La5Si3 in P6_3/mcm; DFT (PBE) (remark: doubtful: it includes the strain energy of another functional's geometry); energy of formation -0.53 eV per atom
anti-K2NiF4-type Sr4Sb2O; LAK (remark: doubtful: it includes the strain energy of another functional's geometry); energy of formation -1.71 eV per atom
Ni4S5F3 in Imm2; DFT (PBEsol) (remark: doubtful: it includes the strain energy of another functional's geometry); energy of formation -0.54 eV per atom
MnRbP3O9 in R3; PBE+U; energy of formation -2.66 eV per atom